Simulation summary

compound & space group & case & functional & remark & result \\
\hline
NH$_3$ on alpha-cristobalite SiO$_2$(101) bearing 4.9 surface OCH$_3$ groups per nm² & - & associative (non-dissociative) adsorption at 0.61 nm⁻² & CCSD(T)-corrected RPA+rSE//r2SCAN+rVV10 & not checked against measurements; distant slab atoms move, so it may depend on the cell's size; at best metastable, as a reacted form is lower in r2SCAN+rVV10 & binding energy to the surface (negative if bound) -0.28 eV \\
gallium(III) nitride & - & K$_\text{Ga}$ defect, overall spin moment 2 μB when the defect charge is 0, 1 μB when it is -1 & HSE06 & the spin is unsure & offset ΔQ of the potential energy curve minima for charge states 0 and -1 2.12 amu^½ Å; largest atom displacement on changing charge state, 0/-1 0.17 angstrom \\
IrAl(110), Al/Ir-terminated: cyclo[CH$_2$CH$_2$CH$_2$CH$_2$CH$_2$CH$_2$CH$_2$CH]* → cyclo[CH$_2$CH$_2$CH$_2$CH$_2$CH$_2$CH$_2$CHCH]* + H* & - & - & RPBE//rev-vdW-DF2 & - & energy barrier for the surface reaction from the adsorbed initial state 0.54 eV \\
clean copper (111) surface & - & dichlorobis(cyclopentadienyl)hafnium adsorbed on a full inhibitor layer of acetic acid (bound by AcOH → C2H3O2* + ½ H2; 6.7 per nm²), simulation cell cross-section 1.48 nm² & optB88-vdW//r2SCAN+rVV10 & not checked against measurements & adsorption energy for molecular (undissociated) adsorption, negative if favorable -0.56 eV \\
the reaction O2* → 2 O* on Al-terminated RuAl(100) precovered with 16.7 O per nm² & - & 1.07 nm² cell & optB88-vdW//rev-vdW-DF2 & the same calculation in rev-vdW-DF2 missed its lab check on clean surfaces' barriers; the layer has a lower arrangement that the search missed; the barrier may be too high, as the path starts above the reactants' lowest state; the surface itself rearranges; counts from the reactant's rearranged layer; the top may be too high, as its layer is in a higher form than the reactant's; no saddle was found on the path; the clean surface's value is doubtful & shift in the gas-referenced energy maximum of the proposed path relative to the clean surface 0.93 eV \\
vacancy-compensated Ba-doped Hf$_{0.5}$Zr$_{0.5}$O$_2$ (monoclinic, P21/c) with 3.12% Ba on cation sites and 1.56% vacancies on O sites & - & +1% biaxial strain relative to the polar phase's (111) plane, lowest-energy orientation for this phase, one Zr$_{16}$Hf$_{15}$BaO$_{63}$ SQS cell & LDA & not checked against measurements & pseudocubic lattice parameter, shortest axis 4.896 angstrom; middle pseudocubic lattice parameter 5.052 angstrom; largest of the three pseudocubic cell lengths 5.266 angstrom \\
orthorhombic titanium monosilicide & Pnma & free-standing [001] nanowire (d = 0.48 nm), 6 atoms/cell, cell formula Ti$_3$Si$_3$, 300 K, I ∥ wire axis & PBEsol on rescaled r2SCAN geometries & not checked against measurements; partly reconstructed from the ideal cut; functionals differ widely on its moments & Sharvin conductance 1.90 G₀; specific ballistic conductance G$_b$/A 0.837 ×10¹⁵ S/m²; ballistic G/A as a fraction of the bulk value 3.41; ratio of electrical conductivity to that of the bulk for a common constant relaxation time 2.88 \\
clean TiN(100) surface & - & reaction MoCl5 → MoCl4* + Cl* at a full inhibitor layer of pyridine (bound by pyridine → C5H4N* + ½ H2; 4.5 per nm²), simulation cell cross-section 1.78 nm² & r2SCAN+rVV10 & not checked against measurements; from a constrained structure, not a true saddle; the top may be a constrained point on the way into the layer & saddle-point energy relative to the isolated reactants -1.98 eV; inhibitor-induced shift in transition-state energy (inhibited minus uninhibited surface, each at its best site) 3.65 eV \\
gaseous AuF2 & - & name: gold difluoride & PBE0-D3(BJ)//ωB97X-D3(BJ) & not checked against measurements; not a one-electron transition, so may not be a spectrum's first strong band & vertical IP 12.05 eV \\
bare Ta(110) substrate & - & ordered monolayer of the thiol C4H10S (R-SH → RS* + ½ H2, R = butyl) & rev-vdW-DF2 & this kind of calculation missed its lab check & grafting density giving the lowest per-molecule energy (of 3.72, 4.35 and 5.21) 3.72 molecules/nm² \\
reaction P$_2$H$_4$(g) → PH$_2$PH(g) + H(g) & - & parent molecule: diphosphane & ωB97M-V//ωB97X-D3(BJ) & not checked against measurements & D_0 3.35 eV \\
HfO$_2$($\bar{1}$11) (monoclinic, hydroxylated, 2.3 terminal OH nm⁻² + 2.3 bridging OH nm⁻²) & - & N atom (in C10H31N5Ta; bonded to 2 C and Ta; one of 4 alike) of reacted Ta(NMe2)5 (turned into C10H31N5Ta (with H from the slab, on Hf and O)), areal coverage of 0.76 per square nanometer & PBEsol ΔSCF on r2SCAN+rVV10 geometries & not checked against measurements; other products may be lower & core-level N 1s binding-energy shift (relative to N bonded to 2 C and Ta in gaseous Ta(NMe2)5, the mean over its unlike such atoms) -0.58 eV \\
S on O's site near the interface of amorphous Al2O3 on monolayer MoS2 & - & 1.0 Å from interface 1 in a-Al$_2$O$_3$, coordinated by 3 Al & r2SCAN+rVV10 & one site in one model; includes a wider rearrangement of the stack; not converged with the cell's size; the same calculation in HSE06 missed its lab check & effective correlation energy U for defect charge q = +1 -0.20 eV \\
anatase TiO2 with 4 interstitial H and 1 Ti vacancy in 8 formula units & - & stress-free P1 structure, lowest-energy arrangement identified, parent anatase axes, a ≤ b & r2SCAN+rVV10 & not checked against measurements; includes local shifts around the defects & average polar shift of Ti in the a direction 0.008 angstrom; average polar displacement of Ti along b 0.021 angstrom; polar displacement parallel to c averaged over titanium sites 0.026 angstrom; ionic polarization calculated from formal charges 4.5 μC cm⁻² \\
H-covered Ge(110) & - & reaction SiH2Cl2(g) + H* → SiHCl2* + H2(g) (exchange with a surface group; the two bonds swap partners) at a surface Ge atom, periodic surface cell, 1.36 nm² & r2SCAN+rVV10 & - & transition-state interatomic distance of the Si–Ge bond made in the reaction 2.78 angstrom; d(H–H) at the TS (bond formed) 1.17 angstrom; d(Si–H) at the TS (bond cleaved) 1.64 angstrom; d(Ge–H) at the TS (bond cleaved) 1.88 angstrom; ν$_i$(TS), lower bound 1098 cm-1 \\
dissociation of adsorbed SiCl$_3$N(CH$_3$)$_2$ into adsorbed SiCl$_2$N(CH$_3$)$_2$ and Cl on Si/Ti-terminated C54 TiSi$_2$(131) (a < b < c setting) & - & - & rev-vdW-DF2 & this method missed its lab check & energy barrier for the surface reaction from the adsorbed initial state 0.13 eV; apparent activation energy relative to the gas-phase reactant -1.06 eV \\
amorphous InZnO_x (In/Zn = 1/3) & - & Zn atom (neighbours O at 2.00, 2.00, 2.02 and 2.06 Å; H at 1.84 Å; nearest metal Zn at 2.85 Å; 1.84 Å from the defect) at interstitial H (charge 0; as H on metal; nearest metals Zn at 1.7 Å, Zn at 1.8 Å, Zn at 2.8 Å, Zn at 2.9 Å and In at 2.9 Å) & HSE06 on r2SCAN geometries & a learned potential made the glass; the structure isn't a minimum in HSE06; the isotropic part lacks core polarization; this form is never the stable one in HSE06 & contact hyperfine coupling to the Zn-67 nucleus -24.6 MHz; ⁶⁷Zn hyperfine coupling A$_{xx}$ (smallest-magnitude principal value) -13.1 MHz; intermediate-magnitude principal value of the ⁶⁷Zn hyperfine tensor -27.9 MHz; ⁶⁷Zn hyperfine tensor eigenvalue of greatest magnitude -32.7 MHz \\
amorphous oxide with a metal composition of In:Ga:Zn = 1:3:6 & - & Ga atom (bonded to 4 O; 2.26 Å from the defect) at an O vacancy (charge +2; the missing O was bonded to 1 In, 1 Ga and 1 Zn; nearest metals Ga at 2.3 Å, Zn at 2.4 Å, In at 2.5 Å, Ga at 2.7 Å and Zn at 3.2 Å) & HSE06 on r2SCAN geometries & such values missed their lab check; a learned potential made the glass & ⁷¹Ga quadrupolar coupling constant C_Q 15.1 MHz \\
Au cluster with 4 atoms on Pt(111) & - & energetically best mounded or standing shape & r2SCAN+rVV10 & the program warned about an electronic state & smallest Au-Au separation within the cluster 2.67 angstrom; closest contact with a surface Pt atom 2.63 angstrom; Σq_Bader over the cluster atoms 0.05 e; Σm_Hirshfeld over the cluster atoms (spin only) 0.0 μB; E$_{adh}$ (vs. isolated cluster at its as-adsorbed geometry, positive if bound) 8.29 eV \\
pair of neutral Ag and La atoms in vacuum & - & lowest state found, referenced to the free atoms & scalar-relativistic LDA & not checked against measurements & pair interaction energy at an interatomic distance of 2.4 Å -2.015 eV \\
MoP & P-6m2 & Mo migration by the vacancy mechanism, self-diffusion & HSE06 on r2SCAN geometries & not checked against measurements; a structure wasn't relaxed in its final electronic state; a saddle isn't fully relaxed; a hybrid on so coarse a k-mesh is unreliable in a metal; activation energies built on it missed their lab check & migration energy in the (001) plane 3.91 eV \\
hydroxylated α-Al$_2$O$_3$ (0001) facet with bridge-bonded OH at a surface concentration of 15.3/nm² & - & Al atom (in C3H7AlO; bonded to O, and to 3 O of the surface) of the adsorbed product of the step O-H* + O-AlMe(OiPr)* → (O)2Al(OiPr)* + CH4 (earlier: AlMe2(OiPr) monomer binds at O-H and loses Me as CH4), areal coverage of 0.73 per square nanometer & r2SCAN ΔSCF on r2SCAN+rVV10 geometries & not checked against measurements; the product may have lower forms & ΔE$_b$(Al 2p3/2) relative to the Al site with bonds to O and 2 C in an isolated Me2Al(OiPr) molecule -1.79 eV; initial-state part of the Al 2p3/2 shift (relative to Al bonded to O and 2 C in gaseous AlMe2(OiPr)) -1.01 eV; final-state (screening) part of the Al 2p3/2 shift (relative to Al bonded to O and 2 C in gaseous AlMe2(OiPr)) -0.78 eV \\
the gas-phase reaction Rh(thd)3 + NH3 → Rh(NH2)(thd)2 + Hthd & - & thd: 2,2,6,6-tetramethyl-3,5-heptanedionato & transition-state theory on ωB97M-V//PBE0-D3(BJ) & not checked against measurements; the saddle lies below the separated products; a lower saddle may have been missed; the barrier from the reactants' complex may be much higher & log10 of the pseudo-first-order rate coefficient (s⁻¹) at 200 °C under 100 Pa of the co-reactant -9.8; log10 of the pseudo-first-order rate coefficient (s⁻¹) at 300 °C under 100 Pa of the co-reactant -7.7; log10 of the pseudo-first-order rate coefficient (s⁻¹) at 400 °C under 100 Pa of the co-reactant -6.1 \\
Ti(OH)$_3$-OSi(OH)$_3$ + OH⁻ reaction in water (Ti–O bond breaking, Ti silicate cluster model) & - & microsolvated by 3 additional H2O, c(etchant) = 1 mol/L, bond hydrolysis & PBE0-D3(BJ)/SMD//B3LYP-D4 & this method missed its lab check; the vibrations don't confirm a saddle; includes the metal's uptake of water; the metal may hold too few waters; forms with a further bridge, which can be much lower, were left out & free energy change from the separate reactants to the Ti-O bond-breaking transition state at 25 °C -10.9 kJ mol⁻¹ \\
Mo((CH3)3CN)2(HN(CH3)2)(N(CH3)2)(NH) adsorbed on Mo/N-terminated β-Mo2N(001) & - & - & r2SCAN+rVV10//rev-vdW-DF2 & the same calculation in rev-vdW-DF2 missed its lab check & formation energy relative to Mo(s), CH$_4$(g), NH$_3$(g) and H$_2$(g) 6.00 eV \\
monoclinic (P21/c) HfO2 with Y on 12.5% of the cation sites and compensating vacancies on 3.12% of the O sites, with the dopants clustered on neighbouring sites & - & Hf$_{28}$Y$_4$O$_{62}$ supercell, cell shape and volume relaxed to zero stress & LDA & not checked against measurements & one third of the trace of the optical dielectric tensor 4.82 \\
vacancy-compensated Sr-doped Hf$_{0.5}$Zr$_{0.5}$O$_2$ (monoclinic, P21/c) with 9.38% Sr on cation sites and 4.69% vacancies on O sites & - & fully relaxed, single Zr$_{15}$Hf$_{14}$Sr$_3$O$_{61}$ SQS & r2SCAN+rVV10 & not checked against measurements & bulk modulus K (VRH) 143 GPa; Hill average of the shear modulus, μ$_H$ 66 GPa \\
amorphous InGaZnO$_4$ with a low mass density of 5.53 g cm⁻³ & - & O atom (neighbours Ga at 1.82 Å (which has 4 O), Zn at 1.86 Å (4 O), Zn at 1.99 Å (3 O); 2.78 Å from the defect) at interstitial H (charge -1; as H on metal; nearest metals Zn at 1.7 Å, Zn at 1.7 Å, Ga at 3.3 Å, Zn at 3.5 Å and In at 3.7 Å) & LAK on r2SCAN geometries & such values missed their lab check; a learned potential made the glass; usually not the lowest form at this charge & nuclear quadrupole coupling constant C_Q of ¹⁷O 4.24 MHz; electric field gradient asymmetry parameter 0.07 \\
the gas-phase reaction AlH(N(CH3)2)2 → Al(N(CH3)2)2 + H & - & - & rev-vdW-DF2//PBE0-D3(BJ) & not checked against measurements & heat of reaction, ΔH, at 298 K 353.9 kJ mol⁻¹ \\
organosilicate glass (SiCOH) with CH2 as a quarter of its bridges (modelled as Si32C16O48H32) & - & reaction Si-C + H2 → Si-H + H-C of one molecule with one Si-C bond, at one 1.86 Å bond picked for a low transition state, with the attacked Si bonded to 1 O and 3 C, and the leaving C to 2 H and 2 Si at angles of 99°, 107° and 132° to the bond, with the molecule beside it, before it reacts & r2SCAN+rVV10 & the glass is a bond-switching model & distance of the departing carbon atom from the attacked silicon atom 1.86 angstrom; separation between the Si under attack and the incoming molecule's attacking H 3.52 angstrom; distance d(H–H) between the molecule's attacking atom and the atom being transferred 0.74 angstrom; distance of the transferred hydrogen atom from the leaving carbon atom 2.94 angstrom \\
gas-phase ion-pair formation e⁻ + Mo(NtBu)2(NH2)2 → Mo(NtBu)(NH2)2⁻ + NtBu⁺ (rearranged) + e⁻ & - & - & B2GP-PLYP-D3(BJ)//ωB97X-D3(BJ) & not checked against measurements & thermodynamic threshold (T = 0 K) 10.67 eV \\
[Ti(C$_2$H$_4$NO$_2$)(OH)$_3$(H$_2$O)] = [TiO(C$_2$H$_4$NO$_2$)(OH)$_2$(H$_2$O)]⁻ + H⁺ in aqueous solution & - & ligand, in any protonation state: glycinate & r2SCAN-D4/SMD//B3LYP-D4 with no outer waters and a literature proton hydration energy & the same calculation in ωB97M-V/SMD missed its lab check; the method's mean absolute error on like measurements is 4.0 log units & acid dissociation exponent at 25 °C 9.3 \\